Simulation summary

## an isolated pair of neutral Sb and Hf atoms, lowest electronic state found, relative to the separate atoms
scalar-relativistic r²SCAN results
remark: not checked against measurements
V(r = 0.9 Å): 440.7 eV
V(r = 1 Å): 280.7 eV

## the aqueous cleavage of the Si-Br bond of Si(SiH3)3-Br (a cluster model of silicon after a halogen's etch) by HF2⁻, 3 further explicit waters, etchant at 1 mol/L, associative path
ωB97M-V/SMD//B3LYP-D4 results
remark: this method missed its lab check; rough, as its top isn't a saddle
gas-phase electronic contribution to ΔG‡ at 25 °C: 134.6 kJ mol⁻¹
implicit solvation contribution to the free energy barrier at 25 °C: -71.0 kJ mol⁻¹
zero-point energy contribution to the Gibbs free energy of activation at 25 °C: -10.3 kJ mol⁻¹
thermal contribution to the activation enthalpy (excluding zero-point energy) at 25 °C: 5.4 kJ mol⁻¹
-TΔS term in the Gibbs free energy barrier at 25 °C: -9.5 kJ mol⁻¹

## substitution of Si by As at the coincidence interface formed by the Si-terminated (111) surface of CoSi2 and the Ta-terminated (0001) surface of WC-type TaN, solute occupying the most open Si site, one per 0.86 nm², surface cells matched 7:12, rotated by 10.9°, TaN strained -2.2% and -2.2%
r²SCAN results
remark: not checked against measurements; an idealized interface, with no sites tried inside the TaN
ΔE_seg from a substitutional site in bulk CoSi2 (negative = attractive): -0.41 eV

## (001)-oriented polar orthorhombic ZrO2 (space group Pca2_1) between short-circuited titanium-terminated TiN(111) electrodes, tFE = 6 cation layers, B1-TiN strained to the FE lattice, abrupt monodomain model, P vs. cubic fluorite
r²SCAN+rVV10 results
remark: the same calculation in HSE06 missed its lab check; the film is so thin that its interfaces distort its middle
electron injection barrier at the electrode from which the polarization points away: 0.64 eV
electron Schottky barrier height with polarization pointing toward the interface: 0.35 eV
hole SBH at the interface on the tail side of the polarization vector: 3.71 eV
hole barrier Φh at the interface with positive bound polarization charge: 4.00 eV

## near-interface Si2O≡Si• center with added F in Al2O3/Si(001), 0.6 Å into the silicon from its lower (001) interface with Al2O3 (interface 2)
HSE results
remark: one site in one model; the site was built around H, so may be tight; a lower structure may be missing; not checked against measurements
binding energy with respect to atomic F (positive = exothermic binding), q = 0 → 0: 6.05 eV
F binding energy with respect to the isolated atom, Fermi energy at the valence-band edge of Si (positive if binding is favourable): 5.75 eV
F binding energy with respect to the isolated atom, Fermi energy at the centre of the Si band gap (positive if binding is favourable): 5.99 eV
Eb vs. free F atom (EF = EC of Si, positive if bound): 5.43 eV

## wurtzite AlN [P63mc], Fe on Al's site
HSE results
remark: less sure for a partly filled d or f shell; the host's gap may be too narrow; this method missed its lab check
(1+/0) level relative to the valence band maximum: 0.42 eV
(1+/0) level's depth below the conduction band minimum: 5.18 eV
(0/1-) level relative to the valence band maximum: 3.34 eV
(0/1-) level's depth below the conduction band minimum: 2.26 eV
experimental value: AlN (P63mc): defect level above the valence band = 3 eV (for Fe, acceptor, (-/0), Al site, photoluminescence excitation spectroscopy), defect level above the valence band = 3 eV (polycrystal, for Fe, acceptor, (-/0) transition, Al site, PL excitation spectroscopy)

## the reaction CCHOH* → CHC* + OH* on Ru(0001)
optB88-vdW//rev-vdW-DF2 results
remark: not checked against measurements
ΔE_rxn (species adsorbed separately): -0.47 eV

## 180° wall with an (100) wall plane in the polar o-phase (Pca2_1) of HfO2, tetragonal-like pattern retained with a half-cell shift of the polar layers, biaxial strain of -3% normal to the polar axis
GGA-PBEsol results
remark: not checked against measurements
domain wall energy density: 593.3 mJ/m²
Eb for whole-wall migration by one step, oxygen staying within its cation tetrahedron: 17.5 mJ/m²
difference in polarization between the two sides of the wall, O staying in its cation tetrahedron: 127.2 μC/cm2

## amorphous multicomponent oxide with In, Ga and Zn cations in a mole ratio of 5:1:3, O atom (bonded to 2 In, 1 Ga and 1 Zn at 1.84 to 2.21 Å), sample 1, generated by quenching, no defect introduced
LAK on r²SCAN geometries results
remark: such values missed their lab check; a learned potential made the glass
¹⁷O quadrupolar coupling constant C_Q: -2.34 MHz

## tetragonal PbTiO3, P_i center
r²SCAN with HSE06 band edges results
remark: a lower state may be missing; the host's gap is unsure
(3+/1-) level relative to the valence band maximum: 2.33 eV
(3+/1-) level's depth below the conduction band minimum: 0.73 eV

## rutile-type TiO2 with 2 substitutional Dy on the Ti sublattice and 1 vacancy on the O sublattice per 12-formula-unit cell, most stable ordering identified (P1), optimized at zero stress, undistorted rutile axes labeled so that a ≤ b
r²SCAN+rVV10 results
remark: not checked against measurements; the rutile cell is partly reconstructed; the rutile cell can't hold a distortion that may lower it
a-axis length: 4.670 Å
b-axis length: 4.681 Å
cell parameter along the c axis: 3.086 Å
Vf.u.: 33.64 Å3
largest cell-angle deviation Δθ_max from 90°: 4.3 degrees

## 12.5% Ce-substituted polar orthorhombic ZrO2 (Pca21) with layer-by-layer dopant filling of adjacent cation planes normal to b, Zr28Ce4O64 cell, zero applied stress, homogeneous P reversal with polar → spacer and spacer → polar layer transformation
GGA-PBEsol results
remark: not checked against measurements
ΔEsw (switching barrier): 18.8 meV per formula unit
energy of the polarization-reversed state with respect to the starting state, for a fixed dopant arrangement: 0.0 meV per formula unit
Ps = ΔP/2 along the c axis: 46.3 μC/cm2

## substitutional fluorine impurity (F_O) in an amorphous oxide of In and Zn in the atomic ratio 1:2, O site, first-shell Zn at 1.88, 1.92, 1.94 and 2.12 Å in the undefected cell
HSE06 (relaxed in HSE06) results
remark: a learned potential made the glass; not checked against measurements; one site in one model
(1+/1-) level's depth below the conduction band minimum: -1.24 eV

## amorphous SiO2 with 4.1 OH per nm², reaction Ru(dmbd)(CO)3 → Ru(dmbd)(CO)2* + CO (Ru(dmbd)(CO)3 = tricarbonyl(2,3-dimethylbutadiene)ruthenium) at a full inhibitor layer of (dimethylamino)trimethylsilane (bound by SiMe3(NMe2) + H* → SiC3H9* + C2H7N; 2.8 per nm²), less one molecule per cell,, 1.45 nm² cell
rev-vdW-DF2//r²SCAN+rVV10 results
remark: not checked against measurements; from a constrained structure, not a true saddle; one patch of a glass that a learned potential made; the constraint may raise the top; the slab has a lower form; the true top may be higher
TS energy relative to separated reactants: 2.35 eV
Ea from the adsorbed state: 2.92 eV

## a 5-atom Cu cluster on bare InP(110), lowest form found, unreacted with the surface
GGA-PBEsol results
remark: the same calculation in r2SCAN+rVV10 missed its lab check; may include a change of the surface itself; an atom lies within the surface; rests on an intact structure that is metastable against reacting with the surface
formation energy per metal atom (reference: bulk metal): 0.81 eV
cohesive energy per atom of the adsorbed cluster, including its bonding to the surface, vs. free atoms (positive = bound): 3.27 eV
binding energy relative to separate adsorbed clusters of 3 and 2 atoms (positive if bound): 0.45 eV

## reaction AlH3(N(CH3)3)* → AlH2(N(CH3)3)* + H* on Al/Ni-terminated NiAl(110) precovered with 22.4 Ni per nm², periodic surface cell of 0.94 square nanometres
harmonic transition-state theory on optB88-vdW//rev-vdW-DF2 results
remark: the same calculation in rev-vdW-DF2 missed its lab check on clean surfaces' barriers; may be too fast, as any rise to the separated fragments isn't counted
log10 of the reactive uptake coefficient per gas-surface collision at T = 300 °C: 0.0